{"compound": "RuOs₃Ti₄Hf₈", "space_group": "No. 139", "method": "r2SCAN meta-GGA", "enthalpy of formation [eV atom⁻¹]": -0.4}